## thortveitite (scandium disilicate) in No. 12
HSE06 hybrid DFT results
formation energy: -3.33 eV per atom

## FeRe2O8 in C2/m
r2SCAN+U+rVV10 results
formation energy: -1.77 eV per atom

## RaTe in Fm-3m
r2SCAN meta-GGA results
formation energy: -2.01 eV per atom

## spinel MgV2O4 in Fd-3m
r2SCAN+rVV10 results
formation energy: -2.80 eV per atom

## In1 Te6 Th2 in No. 71
r2SCAN+rVV10 results
formation energy: -1.03 eV per atom

## Sr3PCl3 in Pm-3m
r2SCAN+rVV10 results
formation energy: -2.39 eV per atom

## anti-Ruddlesden–Popper Ba4As2O
r2SCAN meta-GGA results
formation energy: -1.77 eV per atom

## Ag2 Sn2 Te3 in No. 164
r2SCAN+rVV10 results
formation energy: -0.15 eV per atom